Calculated properties

CsKAgGaF₆ (space group No. 216)
functional: PBE
bulk modulus B0: 44 GPa

Ru₂SnSeS₂ (space group No. 7)
functional: PET-MAD-S 1.6 (machine-learned potential)
bulk modulus B0: 120 GPa

Hf₅WMo₂N₈ (space group No. 6)
functional: PET-OMat-S (machine-learned potential)
bulk modulus B0: 289 GPa

B₄AlAs₅ (space group No. 44)
functional: PET-OMAD-S (machine-learned potential)
bulk modulus B0: 114 GPa

In4SiGe3O14 (space group R-3m)
functional: PBE
bulk modulus B0: 200 GPa

HfZr₅N₈ (space group No. 82)
functional: PET-OMat-S (machine-learned potential)
bulk modulus B0: 123 GPa

Ga₃Al₂P₄As (space group No. 8)
functional: MACE-MPA-0 (machine-learned potential)
bulk modulus B0: 85 GPa

YScInN3 (space group Amm2)
functional: PET-MAD-S 1.6 (machine-learned potential)
bulk modulus B0: 144 GPa

MgZnGeO4 (space group Imma)
functional: rigid-ion Morse (force field)
bulk modulus B0: 177 GPa

B2 ScRu (space group No. 221)
functional: PET-OMat-S (machine-learned potential)
bulk modulus B0: 137 GPa

Cu2AgTeS3Cl (space group Cm)
functional: PET-OMat-S+D3(BJ) (machine-learned potential)
bulk modulus B0: 55 GPa

CsKCd₂Cl₆ (space group No. 225)
functional: PBEsol
bulk modulus B0: 36 GPa

perovskite BaSnO₃
functional: r2SCAN+D3(BJ)
bulk modulus B0: 168 GPa
expt.: bulk modulus = 146 GPa (cubic, ceramic)

Al6AsP2Sb3 (space group P31m)
functional: PET-MAD-S 1.6 (machine-learned potential)
bulk modulus B0: 62 GPa

Ti₃Mo₃Al₂C₄ (space group No. 156)
functional: PBE
bulk modulus B0: 199 GPa

InGaAl₂As₂Sb₂ (space group No. 6)
functional: PET-OMat-S+D3(BJ) (machine-learned potential)
bulk modulus B0: 53 GPa

TaNbN₂ (space group No. 187)
functional: PET-OMat-S (machine-learned potential)
bulk modulus B0: 332 GPa

K₄AgAuAs₂ (space group No. 12)
functional: PBEsol
bulk modulus B0: 23 GPa

Al₂In₂PAs₃ (space group No. 38)
functional: SevenNet-l3i5 (machine-learned potential)
bulk modulus B0: 58 GPa

IrCo₂Pt₃ (space group No. 164)
functional: MACE-MPA-0 (machine-learned potential)
bulk modulus B0: 264 GPa

WMoRu₆ (space group No. 187)
functional: SevenNet-l3i5 (machine-learned potential)
bulk modulus B0: 306 GPa

Cd₄ZnSe₅ (space group No. 8)
functional: Stillinger-Weber (force field)
bulk modulus B0: 56 GPa

PdNi (space group C2/m)
functional: MACE-MPA-0 (machine-learned potential)
bulk modulus B0: 168 GPa

Ni₂AuInBi (space group No. 156)
functional: SevenNet-0 (machine-learned potential)
bulk modulus B0: 95 GPa

InGa₂Al₃As₃P₃ (space group No. 1)
functional: GFN1-xTB (tight binding)
bulk modulus B0: 64 GPa

chalcopyrite CdGeAs₂ (space group No. 122)
functional: LDA
bulk modulus B0: 65 GPa
expt.: bulk modulus = 70 GPa

Mg₂ZnCd₃O₆ (space group No. 8)
functional: SevenNet-l3i5 (machine-learned potential)
bulk modulus B0: 104 GPa

ZnCdO₂ (space group No. 115)
functional: SevenNet-0 (machine-learned potential)
bulk modulus B0: 113 GPa

CoPdNi (space group No. 107)
functional: EAM (force field)
bulk modulus B0: 164 GPa

ScAl₃Ga₄O₁₂ (space group No. 146)
functional: SevenNet-l3i5 (machine-learned potential)
bulk modulus B0: 204 GPa

Ga2Al4SbPAs4 (space group C222)
functional: MACE-MPA-0 (machine-learned potential)
bulk modulus B0: 73 GPa

InGa₃SbP₃ (space group No. 160)
functional: PBE
bulk modulus B0: 61 GPa